Calculated properties

With r2SCAN-L, we obtain for Ca2MoAgO6 (C2/m) a density of states within about 0.2 eV of the Fermi level of 0.366 states/eV per atom. With PBEsol, we obtain for Ti5Al4 (#139) a density of states within about 0.2 eV of the Fermi level of 0.624 states/eV per atom. Calculations on Pt2Pd3Si4 (#156) with LDA yield a density of states within about 0.2 eV of the Fermi level of 0.414 states/eV per atom. With PBEsol, we obtain for PdNiGe (#129) a density of states within about 0.2 eV of the Fermi level of 0.167 states/eV per atom.